[r2SCAN+D4] C7H5N3S2 [P1]: computed Eg^dir = 3.29 eV
[r2SCAN+rVV10] Br3 Cs1 Sc1 [#194]: cell volume per atom = 32 A^3/atom
[r²SCAN] Cs1 K1 Pd1 [#194]: E_f = 0.1 eV atom⁻¹
[r²SCAN] HfZrAuZn [P4/nmm]: max. atomic moment = 0.43 μB, magnetization = 0.00 T, absolute spin polarisation at the Fermi level = 0.0 %, lowest energy among non-FM spin configurations, referenced to FM = -12.5 meV per magnetic atom